crystal  symmetry  case  observed  functional  remark  result
trigonal Si2Sn  P3m1, No. 156  -  -  DFT-r2SCAN  -  calculated Eg 0.35 eV
orthorhombic ordered W0.5Mo0.5N  Pmc21, No. 26  +3% equibiaxial strain in (100), other strain components zero  -  SevenNet-l3i5 (machine-learned potential)  -  strain-induced change in total energy 47.00 meV/atom; average in-plane stress (σxx + σyy)/2 (tensile > 0) 23.04 GPa
rhombohedral AgF4Sc  R-3m, No. 166  -  -  DFT-PBE  -  length of lattice vector a 3.788 Å; cell parameter along the c axis 19.84 Å; mass per unit volume 4.623 g/cm^3; average nearest-neighbor distance 2.174 Å
monoclinic ordered PbSe0.6Te0.4  C2/m, No. 12  -  -  DFT-PBEsol  doubtful: it relaxed to a cell whose proportions differ from the given one's by over 8%  cell volume per atom 30.3 Å³ per atom
SnGeSi4N8  Pm  -  -  DFT-PBEsol  without LO-TO splitting  top zone-centre optical mode 1056 cm^-1
tetragonal Hf2N2OTi  I4/mmm, No. 139  -  -  DFT-PBEsol  -  electronic DOS in a window of about ±0.2 eV centered on the Fermi energy 0.462 states/eV per atom
bronze-phase titanium dioxide  -  +3.6% [010] uniaxial strain, lateral dimensions fixed  unstrained TiO2 (anatase, I41/amd): electron mass 1 m_e (single crystal)  DFT-PBEsol  doubtful  CBM effective mass 2.48 m_0
tetragonal Cl2Cs2F4Zr  P4/mmm, No. 123  -  -  DFT-r2SCAN  -  DOS at the Fermi level 0.400 states/eV per atom
AgAl  P-6m2  +2.4% biaxial strain in the (0001) plane  -  EAM (force field)  doubtful: it relaxed to a cell whose proportions differ from the given one's by over 8%  strain-induced change in total energy 10.65 meV/atom; average in-plane stress (σxx + σyy)/2 (tensile > 0) 3.813 GPa
rhombohedral ordered ZnS0.5Se0.5  R3m, No. 160  pressurized to 3 GPa  -  DFT-PBE  -  wavenumber of the lowest-lying optical phonon at the Brillouin zone centre (negative if imaginary) 59.11 cm^-1; average high-frequency dielectric constant 6.561
ReO3-type tungsten trioxide  -  biaxially strained by +1.5% in the (001) plane  -  BLYP  without LO-TO splitting  top zone-centre optical mode 557 cm^-1
cubic sodium lanthanum titanate  Fm-3m, No. 225  -  -  DFT-r2SCAN  doubtful  directionally averaged hole effective mass (harmonic mean) 1.324 m_0
tetragonal FeMnP  P4/nmm, No. 129  -  -  PET-OMat-S (machine-learned potential)  -  C44 83.46 GPa; ω_max(Γ) of the simulation cell 437.7 cm^-1
ScGaO3  R3c  -1% biaxial strain in the (0001) plane  -  PET-MAD-S 1.6+D3(BJ) (machine-learned potential)  -  cell volume per atom 10.4 Å³ per atom
trigonal indium phosphate  P3121, No. 152  strained +3% in shear between [1-100] and [11-20]  -  DFT-r2SCAN  -  strain-induced change in total energy 0.304 meV/atom; τ 0.200 GPa
orthorhombic AuCu2PdSn2  Fmm2, No. 42  -  -  DFT-PBE  -  cell volume per atom 17.9 Å³ per atom